DFT results

Crystal  Space group  System  Theory  Remark  Result  lab value
ZnGa6SiN8  P-42m  +3.6% shear strain between [110] and [001]  HSE06@PBE  -  calculated electronic band gap 3.05 eV  -
ordered Cd0.5Zn0.5O  Pmc2_1  Pm ordering, 67% unlike pairs  DFT-PBE  doubtful: it includes the strain energy of another functional's geometry  energy relative to the P3m1 ordering -36.62 meV atom⁻¹  -
Pd2Ge  P6_3/mmc  at 4.5 gigapascals  DFT-PBEsol  -  D(E) averaged from about 0.2 eV below to about 0.2 eV above EF 0.482 states/eV per atom  -
Cr3Ru3B  Fd-3m  -  DFT-PBE  -  a-axis length 11.16 Å  -
beta-pyrochlore CsW2O6  -  -  DFT (LDA)  doubtful: the average over energy may be far from the value at the Fermi level itself, and can even change the other way  D(E) averaged from about 0.4 eV below to about 0.4 eV above EF 0.503 states/eV per atom  -
trigonal Cs3Sb2Br9  P-3m1  +2% uniaxial strain along [1-100]  DFT-PBE  -  calculated direct band gap 2.013 eV  unstrained Cs3Sb2Br9 (trigonal, P-3m1): band gap 2.36 eV
CoNi3GeSi3  Pm  under biaxial strain of -1% in the (001) plane  DFT-PBEsol  -  cell volume per atom 11.9 Å3/atom  -
LaPbP  P-6m2  -  MACE-MPA-0 (machine-learned potential)  -  cell volume per atom 26.7 Å3/atom  -